Simulation summary

With LAK on r2SCAN geometries, we obtain for Ge (Fd-3m) with Ti on 1.56% of the Ge sites (6.8×10²⁰ cm⁻³) (periodic array of neutral dopants, at the undoped r2SCAN lattice, no spin-orbit coupling, conduction band edge taken at L) (remark: not checked against measurements) a ΔE_VBM (doped minus undoped, host cores aligned) of -0.151 eV, a remaining spectral weight at the top of the valence band of 87 %, a Ti contribution to the valence band maximum of 9.3 %, a shift of the conduction band minimum on doping, referenced to the host atomic cores of 0.058 eV, an unfolded spectral weight of the conduction band minimum of 87 % and a titanium character of the conduction band edge of 0.5 %.
With LAK with a full core hole on r2SCAN geometries, we obtain for an O atom (neighbours Zn at 2.06 Å (which has 6 O), In at 2.10 Å (5 O), Zn at 2.11 Å (5 O), In at 2.37 Å (6 O)) in a-InGaZnO (In:Ga:Zn = 2:1:3) (melt-quench model no. 2, without defects, 1 eV smearing, energy calibration from the experimental ZnO peak position) (remark: not checked against measurements; a learned potential made the glass) a σ_peak (O K-edge absorption, 1st of 2 peaks) of 0.89 Mb and a X-ray absorption cross-section σ at the 2nd of 2 O K-edge peaks of 0.63 Mb.
Calculations on a C atom (in C2H5; bonded to 2 H and C, and to Ga of the surface; one of 2 alike) of reacted AlEt3 (split into C2H5Al (on Ga and N) and 2 × C2H5 (on Ga)) on bare GaN(10-10) (coverage 1.01 per nm²) with PBEsol ΔSCF on r2SCAN+rVV10 geometries (remark: not checked against measurements; other products may be lower) yield a C 1s BE shift from C bound to 2 H, C and Al in gas-phase TEAl of -0.73 eV.
Calculations on a near-interfacial V_O center in the SiO2 (amorphous)/β-Ga2O3(-201) stack (layer: amorphous SiO2, distance from interface 2: 0.4 Å, bonded atoms: 2 Ga + 1 Si) with hybrid DFT (HSE06) (remark: one site in one model; this method missed its lab check) yield a Hubbard U of the defect level, U_eff, with q = +1 as the middle charge state of 0.16 eV.
With DFT (r2SCAN), we obtain for an O atom (bonded to 4 Zn; 3.01 Å from the defect) at interstitial H (charge -1; as H on metal; nearest metals Zn at 1.6 Å, Zn at 1.6 Å, Zn at 2.6 Å, Zn at 2.7 Å and Zn at 2.9 Å) in amorphous In-Zn-O with In:Zn = 1:5 (remark: not checked against measurements; a learned potential made the glass; the structure isn't a minimum in HSE06; usually not the lowest form at this charge; includes a lasting rearrangement of the glass; without the cell's charged background, about 0.2 eV higher per unit of positive charge; with the core hole its sign may differ) an initial-state contribution to the O 1s binding energy shift from the average over O atoms in the defect-free film of 0.05 eV and a change in the atom's initial-state O 1s binding energy on introducing the defect of -0.17 eV.
Calculations on an O atom (in C5H5O3Ru; bonded to 2 O) of the adsorbed product of the step O-Ru(C5H5)* + O3 → O-Ru(C5H5O3)* (earlier: RuCp2 binds at O-H and loses Cp as CpH) on hydroxylated α-cristobalite SiO2(101) (single silanols, 4.9 OH/nm²) (coverage 0.61 × 10¹⁴ cm⁻²) with r2SCAN on r2SCAN+rVV10 geometries (remark: the product may have lower forms) yield a ground-state Bader charge of O of -0.05 e.
Calculations on Al(CH3)2 adsorbed on the Al/Rh-terminated (110) surface of RhAl precovered with Al at 9.9 nm⁻² (supercell area of 1.01 nm²) with rev-vdW-DF2 yield a nearest-neighbour Al_ads–Rh_surf distance of 2.62 Å, a shortest bond from adsorbate Al to surface Al of 2.85 Å, a nearest-neighbour C_ads–Al_surf distance of 2.55 Å, a maximum Al-C bond length within the adsorbate of 2.06 Å and a maximum C-H bond length within the adsorbate of 1.12 Å.
Calculations on vacancy-assisted Be migration in Mo2C (dimolybdenum carbide) (Pbcn) (Mo-site substitution plus Mo vacancy, a < c < b cell convention) with PBEsol on r2SCAN geometries (remark: not checked against measurements) yield a solute–vacancy binding enthalpy at 0 K (positive when the pair is bound) of 0.29 eV.
With optB88-vdW//rev-vdW-DF2, we obtain for SiH3SiH2SiH2 adsorbed on Si-terminated Mo3Si(110) precovered with 7.4 Br per nm² (supercell area of 1.35 nm²) (remark: the same calculation in rev-vdW-DF2 missed its lab check on clean surfaces) a formation energy ΔEf with respect to gaseous SiH4 and H2 of 0.18 eV.
Calculations on a Zr–C defect pair (Zr_{Al}–C_{N}) in wurtzite aluminum nitride (charge +1, spin 1/2, about C3v symmetry, nucleus: Al with 4 N at 1.89 Å, 4.26 Å from the atom with the most spin, mean of 6 alike) with DD-PBE0 on HSE06 geometries yield a ²⁷Al quadrupolar coupling constant of 1.09 MHz and a net unpaired spin inside the atomic Voronoi polyhedron of 0.002 electrons.
With DD-PBE0 on HSE06 geometries, we obtain for a Mg–C defect pair (Mg_{Al}–C_{Al}) in alpha-aluminum oxide (R-3c) (charge -1, spin 1/2, about C1 symmetry, nucleus: Al with 6 O at 1.82 to 2.12 Å, 3.18 Å from the atom with the most spin) a ²⁷Al quadrupolar coupling constant of 5.51 MHz and a net unpaired spin inside the atomic Voronoi polyhedron of 0.009 electrons.
With RPBE//rev-vdW-DF2, we obtain for the reaction SiH3Cl* → SiH2Cl* + H* on Si-terminated C54-TiSi2(111) precovered with 3.9 (Cp) per nm² (supercell area of 1.82 nm²) (remark: the layer has a lower arrangement that the search missed; the barrier may be too high, as the path starts above the reactants' lowest state; the path may rise further; only an estimate, as no saddle converged) a transition-state level on the energy profile, with the gas-phase reactant as zero of 1.28 eV.
Calculations on an O atom (bonded to 2 Ga and 1 Zn; 2.53 Å from the defect) at an O vacancy with one H 2.4 Å away (charge -1; as H on metal; the missing O was bonded to 1 Ga and 2 Zn; the metals nearest to the vacant site are Ga at 1.4 Å, Zn at 1.6 Å, Zn at 1.7 Å, Ga at 3.3 Å and Ga at 3.4 Å) in amorphous Ga-Zn oxide (Ga:Zn = 1:1) with HSE06 on r2SCAN geometries (remark: such values missed their lab check; a learned potential made the glass; metals trap two of the electrons) yield a ¹⁷O quadrupolar coupling constant C_Q of 3.58 MHz.
Calculations on brittle cleavage parallel to the (110) crystallographic plane of RuTi (Pm-3m) (interlayer spacing 2.17 Å at the cut, mixed Ru/Ti termination on both faces) with RPBE on rescaled r2SCAN geometries (remark: not checked against measurements) yield a relaxed W_sep (1×1 cell, total for the two surfaces) of 4.72 J/m², an ideal work of separation W_sep to create two unrelaxed surfaces of 4.97 J/m² and an ideal cleavage strength (rigid separation, estimated at the opening where the r2SCAN stress peaks) of 31.4 GPa.
With DFT (r2SCAN), we obtain for bromine at the Σ5 (210)[001] symmetric tilt grain boundary in bcc molybdenum (Γ = 1/0.89 atoms/nm²) (remark: only its sign was checked against measurements) a solute-induced change in the work of separation per solute atom in the Rice-Wang model, lowest-energy site on either fracture surface (negative = embrittling) of -4.78 eV and a work of separation with solute minus that without, per area (solute at the most stable site of either fracture surface) of -0.86 J/m².
With HSE06 (relaxed in HSE06), we obtain for interstitial O in loosely packed, low-density amorphous InGaZnO4 (5.53 g/cm³) (at a site where it rests at charge 0 as a peroxide ion, with O bonded to Zn at 1.89 Å, In at 2.10 Å, and O bonded to Ga at 1.88 Å, Zn at 2.13 Å) (remark: a learned potential made the glass; not checked against measurements, and a related check on crystals missed; one site in one model) a defect correlation energy U_eff of -0.18 eV.